Calculated properties

r2SCAN+rVV10 gives the reaction O-W(NtBu)2(NMe2)* + N2H4 → O-W(NtBu)2(NHNH2)* + HNMe2 (co-reactant's ligand exchange; following O-H* + W(NtBu)2(NMe2)2 → O-W(NtBu)2(NMe2)* + HNMe2; the grafted W is bonded to one O of the surface) on α-cristobalite SiO2(101) with a single-silanol density of 4.9 nm⁻² (calculated in a cell of 1.63 square nanometers) a length of the new W-N bond in the product of 1.94 Å.